* Ti<sub>3</sub>VO<sub>8</sub> in C222, No. 21: r²SCAN V/N 11.2 Å³/atom
* LiCrF4 in P2/c: PBE magnetization M 0.50 μ_B/atom
* hafnium mononitride in P6<sub>3</sub>/mmc, No. 194: r²SCAN ρ<sub>calc</sub> 13.55 g/cm3, energy relative to the most stable decomposition products 152 meV per atom, E<sub>coh</sub> per atom 7.34 eV/atom, DOS(E<sub>F</sub>) 0.17 per eV per atom; vs experiment: HfN (NaCl type, Fm-3m): cohesive energy = 8.03 eV per atom; HfN (cubic, Fm-3m): density = 13.9 g/cm³
* NaBS<sub>2</sub>O<sub>8</sub> in P-4, No. 81: G0W0 from r²SCAN (without spin-orbit coupling, for such light atoms) calculated spin-orbit-corrected G0W0 minimum direct gap 10.18 eV, calculated ΔE<sub>g</sub> (direct minus fundamental, SOC-corrected G0W0) 0.18 eV